Simulation summary

Task: estimate the band alignment in G0W0 (on r2SCAN's bands) result for the (010) surface plane of InKClF3 [Cmcm, orthorhombic].
Answer: E_vac − E_VBM at the G0W0 level 10.04 eV and EA (G0W0, most stable surface) 2.07 eV

Task: estimate the DFT-HSE06 result for Ba6Sb4O9 [P3m1, trigonal].
Answer: calculated min. direct gap 1.63 eV